Formula; Case; Theory; Remark; Result
gas-phase reaction CH3C(NH)NH2 → CH3CN + NH3; -; ωB97M-V//PBE0-D3(BJ); this method missed its lab check on main-group barriers; one-step enthalpy of activation, 298 K 263.0 kJ mol⁻¹
gas-phase reaction In(OMe)3 + H2O → In(OH)(OMe)2 + MeOH; -; ωB97M-V//PBE0-D3(BJ); "not checked against measurements; the saddle lies below the separated products; the reactants first form a complex; the barrier from the reactants' complex may be much higher"; "enthalpy of activation at 298 K (one step, relative to separated reactants) -55.8 kJ mol⁻¹; one-step free-energy barrier at T = 298 K and p = 1 bar, measured from the isolated reactants -11 kJ mol⁻¹; one-step free-energy barrier at T = 500 K and p = 1 bar, measured from the isolated reactants 20 kJ mol⁻¹; one-step free-energy barrier at T = 700 K and p = 1 bar, measured from the isolated reactants 50 kJ mol⁻¹"
gas-phase oxidative addition of NH₃ to RhCl₃ to form RhH(NH₂)Cl₃; -; PW6B95-D3(BJ)//ωB97X-D3(BJ); "the same calculation in ωB97M-V missed its lab check on activation energies; a ground state's spin is unsure"; transition-state enthalpy relative to the separated reactants at 298 K for the triplet pathway 57.8 kJ mol⁻¹
gas-phase reaction Ru(MeCp)(dmpd) + H2 → Ru(MeCp)H + Hdmpd; dmpd: 2,4-dimethylpentadienyl; r2SCAN-D4//PBE0-D3(BJ); "not checked against measurements; the saddle lies below the separated products; oxidative addition wasn't searched"; enthalpy of activation at 298 K (one step, relative to separated reactants) 162.3 kJ mol⁻¹
gas-phase reaction Hdmap → CH3CHCHN(CH3)CH3 + H2O; Hdmap: 1-dimethylamino-2-propanol; optB88-vdW//PBE0-D3(BJ); the same calculation in ωB97M-V missed its lab check on main-group barriers; one-step enthalpy of activation, 298 K 243.5 kJ mol⁻¹
gas-phase reaction Si(CH3)3(N(CH3)2) + SiH3OH → Si(CH3)3(OSiH3) + HN(CH3)2; "second reactant: a molecular model of a lone silanol, in its smallest model; surface modeled: silica"; r2SCAN-D4//ωB97X-D3(BJ); not checked against measurements; enthalpy barrier at 298 K with respect to the free reactants on the singlet potential energy surface 36.8 kJ mol⁻¹
gas-phase reaction between MoO₂F₂ and HCl yielding the addition product MoO(OH)ClF₂; -; PW6B95-D3(BJ)//ωB97X-D3(BJ); "not checked against measurements; part of the path wasn't followed, so the barrier may be higher"; enthalpy barrier at 298 K with respect to the free reactants on the singlet potential energy surface 53.3 kJ mol⁻¹
gas-phase reaction GaMe3 + H2O → GaMe2(OH) + CH4; -; CCSD(T)//PBE0-D3(BJ); "not checked against measurements; the barrier from the reactants' complex may be much higher"; enthalpy of activation at 298 K (one step, relative to separated reactants) 49.5 kJ mol⁻¹
gas-phase reaction Zr(NEtMe)4 + HF → ZrF(NEtMe)3 + HNEtMe; -; PBE0-D3(BJ); "not checked against measurements; the reactants first form a complex; the barrier from the reactants' complex may be much higher"; "enthalpy of activation at 298 K (one step, relative to separated reactants) -51.4 kJ mol⁻¹; Eyring activation entropy of one step at 298 K and 1 bar, with separated reactants as reference -161 J/(mol K)"
abstraction reaction MoOCl₄ + H → MoOCl₃ + HCl in the gas phase; -; PBE0-D3(BJ)//ωB97X-D3(BJ); the same calculation in ωB97M-V missed its lab check on activation energies; activation enthalpy at 298 K relative to the separated reactants on the doublet surface -8.0 kJ mol⁻¹
gas-phase reaction Al(N(CH3)2)2(iPr-amd) → Al(CH3CH(CH3)NC(CH2)NCH(CH3)CH3)(N(CH3)2) + HN(CH3)2; iPr-amd: N,N'-diisopropylacetamidinate; optB88-vdW//PBE0-D3(BJ); "the same calculation in ωB97M-V missed its lab check on main-group barriers; the saddle lies below the separated products"; one-step enthalpy of activation, 298 K 158.3 kJ mol⁻¹
gas-phase reaction HfI4 + cyclo[OSiH2OSiH2OSiH2OSiH2] → Hf(OSiH2OSiH2OSiH2OSiH2I)I3; "second reactant: a molecular model of a siloxane ring of four Si; surface modeled: silica"; ωB97M-V//ωB97X-D3(BJ); "not checked against measurements; another of the model's groups binds in the highest saddle, which may lie too low"; enthalpy barrier at 298 K with respect to the free reactants on the singlet potential energy surface 30.1 kJ mol⁻¹
WO₂Cl₂ + SiH₄ → WO₂(SiH₃)Cl + HCl (silylation, gas phase); -; PBE0-D3(BJ)//ωB97X-D3(BJ); not checked against measurements; enthalpy barrier at 298 K with respect to the free reactants on the singlet potential energy surface 149.3 kJ mol⁻¹
gas-phase protolysis Ir(MeCp)(cod) + HI → Ir(cod)I + MeCpH; MeCpH: 1-methylcyclopentadiene, cod: 1,5-cyclooctadiene; PBE0-D3(BJ)//ωB97X-D3(BJ); "the same calculation in ωB97M-V missed its lab check on activation energies; the saddle lies below the separated products"; enthalpy barrier at 298 K with respect to the free reactants on the singlet potential energy surface 48.9 kJ mol⁻¹
gas-phase reaction SiF3(OMe) → SiHF3 + HCHO; -; r2SCAN-D4//PBE0-D3(BJ); not checked against measurements; Δ‡H at 298 K (one step) 319.9 kJ mol⁻¹
gas-phase reaction CoCp(CO) + Si(NH2)4 → CoH(NHSi(NH2)3)Cp(CO); "second reactant: a molecular model of an amino group; surface modeled: silicon nitride"; PBE0-D3(BJ)//ωB97X-D3(BJ); not checked against measurements; transition-state enthalpy relative to the separated reactants at 298 K for the triplet pathway 127.2 kJ mol⁻¹